Computed values

Crystal & Theory & Remark & E$_{seg}$ relative to the most stable bulk Rh site (negative = bound) [eV] \\
\hline
Ag diffusion along the Σ3 (112)[1-10] symmetric tilt grain boundary in fcc Rh & r2SCAN meta-GGA & this method missed its lab check & -0.37 \\